Computed values

β-Si3N4 (P63/m), C on Si's site next to O on N's site, charge -1, on the N site with 3 Si at 1.73 to 1.74 Å | r2SCAN (remark: such values missed their lab check; the frozen core may make Si's shifts 10 to 20% too large) | initial-state Si 2p core-level binding energy shift relative to the pristine crystal for an atom 5.7 Å from the defect center: -0.63 eV
Si, Bi–S defect pair (Bi$_{Si}$–S$_{Si}$), charge +1 | r2SCAN (remark: such values missed their lab check; one k-point can split like atoms by about 0.3 eV; the frozen core may make Si's shifts 10 to 20% too large) | average change in silicon 2p binding energy from its perfect-crystal value for 3 atoms 2.6 Å from the defect center (initial-state approximation): 1.18 eV | average change in silicon 2p binding energy from its perfect-crystal value for 2 atoms 3.7 Å from the defect center (initial-state approximation): 0.23 eV | initial-state Si 2p core-level binding-energy shift relative to the perfect crystal (single atom 3.8 Å from the defect center, lower value of the 2 inequivalent sites at that distance): 0.22 eV | initial-state Si 2p core-level binding energy shift relative to the pristine crystal, averaged over 5 atoms at 3.8 Å from the defect center (higher value of 2 inequivalent site types at that distance): 0.45 eV | average change in silicon 2p binding energy from its perfect-crystal value for 3 atoms 4.3 Å from the defect center (initial-state approximation): 0.26 eV | average change in silicon 2p binding energy from its perfect-crystal value for 3 atoms 4.9 Å from the defect center (initial-state approximation): 0.26 eV
4H-SiC, substitutional Cl impurity at the C site, 4H polytype, charge -1, on the C site with 4 Si at 1.88 to 1.90 Å | r2SCAN (remark: such values missed their lab check; the frozen core may make Si's shifts 10 to 20% too large) | average change in silicon 2p binding energy from its perfect-crystal value for 2 atoms 2.2 Å from the defect center (initial-state approximation): 0.70 eV | initial-state Si 2p core-level binding-energy shift relative to the perfect crystal (single atom 2.6 Å from the defect center, lower value of the 2 inequivalent sites at that distance): -1.02 eV | initial-state chemical shift of the silicon 2p binding energy, referenced to the perfect lattice, for the atom with the higher value of 2 distinct kinds lying 2.6 Å from the centre of the defect: -0.88 eV